## La$_{2}$C$_{2}$P$_{4}$ClF (Pm, no. 6)
vdW-DF2 results
m$_{h}$* (harmonic average over directions): 0.390 m₀

## Mg$_{4}$MoTeO$_{10}$ (Amm2, no. 38)
PBEsol results
m$_{h}$* (harmonic average over directions): 2.002 m₀
maximum phonon frequency at Γ (simulation cell): 828.8 1/cm

## In$_{3}$Ga$_{5}$N$_{8}$ (P3m1, no. 156)
r2SCAN+D3(BJ) results
m$_{h}$* (harmonic average over directions): 0.457 m₀

## CaHg$_{2}$Cd$_{2}$S$_{5}$ (Imm2, no. 44)
r2SCAN-L results
m$_{h}$* (harmonic average over directions): 1.004 m₀

## Al$_{7}$AsSb$_{6}$ (R3m, no. 160)
MS1 results
m$_{h}$* (harmonic average over directions): 0.239 m₀

## Cs2NaAlBrF5 (I4mm)
HSE06 results
m$_{h}$* (harmonic average over directions): 1.020 m₀

## CsPbAlCl6 (P312)
TASK results
remark: doubtful
m$_{h}$* (harmonic average over directions): 6.937 m₀

## Y$_{2}$Ga$_{2}$AlN$_{5}$ (R3m, no. 160)
r2SCAN+rVV10 results
m$_{h}$* (harmonic average over directions): 1.959 m₀